First-principles data

formula, space group, functional, remark, result
HfSnS3Se, Cm, r2SCAN+D3(BJ), -, density 5.519 g/cm³; mean distance to the nearest neighbour 2.557 Å; lattice constant a 13.63 Å; lattice constant b 3.667 Å; lattice constant c 6.410 Å; β of the conventional cell 117.5 °
Pd₅Rh₄, No. 139, rMS-RPBEl, doubtful: it includes the strain energy of another functional's geometry, energy of formation 0.09 eV/atom
S₄Se₂Sn₂Zr, No. 12, LDA, doubtful: it includes the strain energy of another functional's geometry, energy of formation -0.79 eV/atom
CoAg3Al3, R3m, r²SCAN, -, lattice constant a 2.857 Å; lattice constant c 46.31 Å; density 7.051 g/cm³; mean distance to the nearest neighbour 2.685 Å